First-principles data

1. YGa₂, film with its surfaces parallel to the (112̄0) planes, thickness ~13 Å, Pb replacing the outermost Ga atoms: DFT-PBE nearest-neighbor distance averaged over all atoms 2.760 Å, thickness between the outermost atoms 11.88 Å, nearest-neighbour distance from a substitution site to the rest of the slab 2.889 Å